First-principles data

Crystal & Case & Theory & Remark & d(C–I) at the transition state for the bond being cleaved [angstrom] & Absolute value of the transition-state imaginary frequency, frozen slab [cm⁻¹] & net charge on the adsorbate at the saddle point (Bader partitioning) [e] & Change in forward activation energy on including zero-point energy [eV] \\
\hline
the reaction CH3CH2I* → C2H5* + I* on Ru(0001) precovered with 1.9 chd per nm² & 1.59 nm² cell, chd: 1,3-cyclohexadiene & rev-vdW-DF2 & further bonds break past the saddle & 2.89 & 30 & -0.16 & -0.12 \\